Computed values

Task: estimate the r2SCAN+rVV10 result for Ga2I3 (P21/c).
Answer: density 4.70 g/cm³ and cohesive energy 2.52 eV/atom

Task: estimate the DFT-r2SCAN result for Cu1 P3 Pa3 Pt2 (P-6m2, #187).
Answer: density 12.28 g/cm³, cohesive energy 5.99 eV/atom and states at Fermi level 0.413 per eV per atom